Simulation summary

Crystal  Case  Theory  Stress along the loading direction at 33.75% strain [GPa]  Stress along the loading direction at 34.5% strain [GPa]  Stress along the loading direction at 36% strain [GPa]  Stress along the loading direction at 39% strain [GPa]  Stress along the loading direction at 42% strain [GPa]
a perfect crystal of fcc Cu  pulled normal to (55-1) at 0 K with the lateral lattice held and no shear, in its smallest cell, which allows no slip, tension positive  GGA-PBEsol  23.0  22.9  22.9  22.8  22.5